First-principles data

revPBE0 gives rhombohedral Cu2GeCl6 in R-3, #148 (in the Cu2SnCl6 lattice) a computed VBM–CBM gap of 2.8 eV. LDA gives h-BN in P63/mmc (+4.5% shear strain between [1-100] and [0001]) a min. optical phonon freq. at Γ (imag. as negative) of 49.95 cm^-1. r2SCAN predicts that trigonal LaPtAsO6 in P312, #149 (in the LaPtSbO6 lattice) has an avg. NN distance r_NN of 1.971 Å and an average distance from the As site to its 6 nearest neighbors of 1.883 Å. HISS predicts that orthorhombic GeZr3C3Sn in Amm2, #38 has a volume per atom of 19 Å³/atom.